Computed values

orthorhombic Sr2EuSnS4 (strontium europium tin sulfide) [Cmmm] by r2SCAN -> calculated band gap 0.35 eV
tetragonal VMoO5 (vanadium molybdenum oxide) [P4/nmm] by r2SCAN+U -> shear modulus 28 GPa, Young's modulus 70.6 GPa
cubic intermetallic VReGa8 [Pm-3m] by r2SCAN -> shear modulus 71 GPa, Young's modulus 173 GPa
tetragonal PrBe2Si2 (praseodymium beryllium silicide) [I4/mmm] by PBE -> density 4.52 g/cm³, energy above competing phases 48 meV/atom, states at Fermi level 0.38 per eV per atom